Formula	Case	Theory	Remark	Core-level C 1s binding-energy shift (relative to C bonded to H, 2 C and Ru in gaseous Ru(C6H6)(chd), 1.41, 1.42 and 2.24 Å from its heavy neighbours, after adding the adsorbate-free surface's work function) [eV]
bare Mo(110)	C atom (bonded to H and 2 C, and to 3 Mo of the surface; one of 2 alike) of intact adsorbed (benzene)(1,3-cyclohexadiene)ruthenium, coverage 0.89 per nm²	RPBE ΔSCF on r2SCAN+rVV10 geometries	not checked against measurements; partly dissociated, with a bond stretched by over 18%	-1.27